Calculated properties

Formula	Space group	Case	Theory	Remark	Result
Ba2YS3	C2/m	(010) surface, 18.9 Å film	SG4	-	DOS within ~0.2 eV of EF 0.328 states/eV per atom
Si2Te3	-	neutral Si vacancy (4-fold site) in a sheet, 30-atom cell	PBEsol	-	vacuum work function 4.63 eV
Ta₅W₄Zn (101) surface	P4/mmm	thickness t = 12.7 Å	r2SCAN+SOC	-	DOS within ~0.2 eV of EF 0.617 states/eV per atom
BaCuP2O7	P-1	K substituting for Ba, 1 in 4	HSE06	doubtful	theoretical largest energy gap near the Fermi level 2.608 eV
Li	-	(0001) slab, about 15 Å thick, with manganese in place of the outermost lithium	TASK	-	net magnetic moment μ 1.54 μB per atom
MgZrN₂ (001) surface	Pnma	thickness t = 11.1 Å	LDA	-	ionization potential 4.05 eV
MgGaAlSe₂Te₂	C2	-	revM06	-	theoretical E_gap 3.95 eV
LaCoPoO6	P312	(11-20) surface, 10.4 Å film	r2SCAN	-	ionization potential 5.97 eV